Computed values

formula  space group  case  functional  result
tetragonal ZrTiO4 (zirconium titanate)  I41md  neutral oxygen monovacancy (V_O) (next to 2 Ti and 1 Zr), 36-atom simulation cell, with respect to the elemental phases  r2SCAN  defect formation enthalpy ΔHf 6.02 eV
Ta2TiSiC4  P3m1  (11-20) surface, 4.9 Å film  HSE06  ionization potential (IP) 4.42 eV